DFT results

formula, space group, system, functional, remark, result
Hf6C5, #166, "neutral vacant C site (3-fold site), 33-atom cell", GAM, -, density of states within about 0.4 eV of the Fermi level 0.457 states/eV per atom
ScCrO4, #63, "Cr-site vanadium, 1 in 6", hybrid DFT (HSE06), -, density of states within about 0.4 eV of the Fermi level 0.000 states/eV per atom; net spin moment of the cell 5 μB; largest spin moment on one atom 0.843 μB
Sr5Pd2Ag, #69, "neutral antisite Ag on the Pd sublattice, 32-atom cell", hybrid DFT (HSE06), -, density of states within about 0.4 eV of the Fermi level 0.523 states/eV per atom
Ca2Pt7CuP3, #119, "neutral vacant Pt site (site 2 of 4), 26-atom cell", hybrid DFT (HSE06), -, density of states within about 0.4 eV of the Fermi level 0.312 states/eV per atom
PdAu14In, #38, -, HSE12s, -, density of states within about 0.4 eV of the Fermi level 0.227 states/eV per atom
HfW2TiO8, #71, -, hybrid DFT (HSE06), -, density of states within about 0.4 eV of the Fermi level 0.159 states/eV per atom
BaIr2PdGa4, #166, -, r2SCAN+SOC, doubtful, density of states within about 0.4 eV of the Fermi level 0.362 states/eV per atom
Cu4O3, #141, "O-site As (site 1 of 2), 1 in 12", EV93, -, density of states within about 0.4 eV of the Fermi level 0.315 states/eV per atom; spin polarisation near the Fermi level -7.23 %; net spin moment of the cell 2.889 μB; largest spin moment on one atom 0.427 μB
Sc4VRu5, #123, "neutral antisite Sc on the Ru sublattice (site 2 of 3), 40-atom cell", hybrid DFT (HSE06), -, density of states within about 0.4 eV of the Fermi level 0.433 states/eV per atom
HfTiV2O8, Cmmm, -, DFT-PBEsol, -, density of states within about 0.4 eV of the Fermi level 0.386 states/eV per atom; spin polarisation near the Fermi level 90.55 %; shear modulus (Hill average) 105.4 GPa; Young's modulus (Hill average) 274.7 GPa; largest spin moment on one atom 0.826 μB; Poisson's ratio (Hill average) 0.303
Ti2AlN, #160, "neutral native Al interstitial, 28-atom cell", hybrid DFT (HSE06), "doubtful: the cell, or its vacuum, may be too small for this result", density of states within about 0.4 eV of the Fermi level 0.280 states/eV per atom
SrMg2YAu4, #166, "neutral antisite Au on the Mg sublattice, 32-atom cell", r2SCAN+SOC, -, density of states within about 0.4 eV of the Fermi level 0.441 states/eV per atom
La4Ir3Cu, Pmm2, "neutral Ir vacancy (site 3 of 3), 32-atom cell", optB88-vdW, -, density of states within about 0.4 eV of the Fermi level 0.620 states/eV per atom
PtPd9Ag2, #123, "Ag-site Cd, 1 in 4", vdW-DF3-opt2, -, density of states within about 0.4 eV of the Fermi level 1.308 states/eV per atom
Zr2N2Te, #194, "Te-site Cl, 1 in 6", DFT (r2SCAN), -, density of states within about 0.4 eV of the Fermi level 0.098 states/eV per atom
La2Pt3AuSi4, P-4m2, "neutral Pt-on-Si antisite (site 1 of 3), 30-atom cell", DFT (r2SCAN), -, density of states within about 0.4 eV of the Fermi level 0.465 states/eV per atom